Simulation summary

| Crystal | Space group | Theory | Result |
|---|---|---|---|
| NbP₃O₉ | Cc | r²SCAN | electron density of states mass 9.3 m_e; effective density of conduction states at 300 K 7.1e+20 per cm³; distance to the next conduction band of its spin 0.00 eV; distance to the conduction bottom of the other spin 0.92 eV; hole mass 9.5 m_e; hole density of states mass 4.5 m_e |
| Pr₂TeS₂ | P-3m1 | r2SCAN+rVV10 | electron density of states mass 0.88 m_e; effective density of conduction states at 300 K 2.1e+19 per cm³; distance to the next conduction band 1.27 eV; hole mass 0.60 m_e; hole density of states mass 0.55 m_e; effective density of valence states at 300 K 1e+19 per cm³ |
| Ba₂Cu₂F₇ (barium copper fluoride) | P-1 | r²SCAN | electron density of states mass 14 m_e; effective density of conduction states at 300 K 1.3e+21 per cm³; distance to the next conduction band of its spin 1.81 eV; distance to the conduction bottom of the other spin 1.80 eV; hole mass 15 m_e; hole density of states mass 11 m_e |
| Cu₂ZrSe₃ (copper zirconium selenide) | C2/m | r²SCAN | electron density of states mass 1.1 m_e; effective density of conduction states at 300 K 2.9e+19 per cm³; distance to the next conduction band 0.52 eV; hole mass 0.68 m_e; hole density of states mass 0.90 m_e; effective density of valence states at 300 K 2.1e+19 per cm³ |
| KAg₂Br₃ (potassium silver bromide) | Pmmn | r2SCAN+rVV10 | electron density of states mass 0.32 m_e; effective density of conduction states at 300 K 4.5e+18 per cm³; distance to the next conduction band 1.02 eV; hole mass 1.5 m_e; hole density of states mass 6.7 m_e; effective density of valence states at 300 K 4.4e+20 per cm³ |
| C₁₁H₁₅N₃O₃ | P2₁ | r2SCAN+rVV10 | electron density of states mass 13 m_e; effective density of conduction states at 300 K 1.2e+21 per cm³; distance to the next conduction band 0.00 eV; hole mass 14 m_e; hole density of states mass 14 m_e; effective density of valence states at 300 K 1.3e+21 per cm³ |
| Fr₅BrF₄ | C2/m | r2SCAN+rVV10 | electron density of states mass 0.33 m_e; effective density of conduction states at 300 K 4.8e+18 per cm³; distance to the next conduction band 1.44 eV; hole mass 3.7 m_e; hole density of states mass 8.8 m_e; effective density of valence states at 300 K 6.6e+20 per cm³ |
| Cs2LiAmBr6 | Fm-3m | r2SCAN+rVV10 | electron density of states mass 2.7 m_e; effective density of conduction states at 300 K 1.1e+20 per cm³; distance to the next conduction band of its spin 3.50 eV; distance to the conduction bottom of the other spin 2.67 eV; hole mass 3.3 m_e; hole density of states mass 5.9 m_e |
| K₂PaBr₆ (potassium protactinium bromide) | P2₁/c | r2SCAN+rVV10 | electron density of states mass 11 m_e; effective density of conduction states at 300 K 9.6e+20 per cm³; distance to the next conduction band of its spin 0.00 eV; distance to the conduction bottom of the other spin 0.44 eV; hole density of states mass 22 m_e; effective density of valence states at 300 K 2.6e+21 per cm³ |
| Sr₂FeF₇ (strontium iron fluoride) | P2₁/c | r2SCAN+U | electron density of states mass 50 m_e; effective density of conduction states at 300 K 8.8e+21 per cm³; distance to the next conduction band of its spin 0.00 eV; hole density of states mass 26 m_e; effective density of valence states at 300 K 3.4e+21 per cm³; distance to the next valence band of its spin 0.00 eV |
| HfMo₂O₈ (hafnium molybdenum oxide) | P-3m1 | r2SCAN+rVV10 | electron density of states mass 2.5 m_e; effective density of conduction states at 300 K 9.6e+19 per cm³; distance to the next conduction band 0.00 eV; hole mass 4.1 m_e; hole density of states mass 12 m_e; effective density of valence states at 300 K 1.1e+21 per cm³ |
| Cs2NiVSe4 | C2/c | r2SCAN+rVV10 | electron density of states mass 10 m_e; effective density of conduction states at 300 K 8.1e+20 per cm³; distance to the next conduction band of its spin 0.39 eV; hole mass 5.3 m_e; hole density of states mass 7.5 m_e; effective density of valence states at 300 K 5.2e+20 per cm³ |
| LaOS | I4/mmm | r²SCAN | electron density of states mass 1.0 m_e; effective density of conduction states at 300 K 2.5e+19 per cm³; distance to the next conduction band 0.33 eV; hole mass 1.1 m_e; hole density of states mass 1.7 m_e; effective density of valence states at 300 K 5.8e+19 per cm³ |
| InGeF3 | Cm | r2SCAN+rVV10 | electron density of states mass 0.97 m_e; effective density of conduction states at 300 K 2.4e+19 per cm³; distance to the next conduction band 1.81 eV; hole mass 0.88 m_e; hole density of states mass 1.1 m_e; effective density of valence states at 300 K 3.1e+19 per cm³ |
| CsNa(ClO₄)₂ | R-3m | r²SCAN | electron density of states mass 0.59 m_e; effective density of conduction states at 300 K 1.1e+19 per cm³; distance to the next conduction band 0.94 eV; hole mass 12 m_e; hole density of states mass 19 m_e; effective density of valence states at 300 K 2e+21 per cm³ |
| BiTiTaO₆ (bismuth titanium tantalum oxide) | P-31c | r²SCAN | electron density of states mass 2.4 m_e; effective density of conduction states at 300 K 9.6e+19 per cm³; distance to the next conduction band 0.15 eV; hole mass 0.57 m_e; hole density of states mass 0.56 m_e; effective density of valence states at 300 K 1.1e+19 per cm³ |